{"formula": "e + SiCl3(NH3) → NH3 + SiCl3+ + 2e (dissociative ionization, gas phase)", "xc": "B2GP-PLYP-D3(BJ)//ωB97X-D3(BJ)", "remark": "not checked against measurements", "thermochemical threshold energy at 0 K [eV]": 8.12}